Calculated properties

PBEsol predicts that tetragonal Na3KTe2 in #115 has an effective mass of electrons of 0.23 mₑ.
HLE17 predicts that cubic SnSrF6 in #225 has an effective mass of electrons of 1.01 mₑ.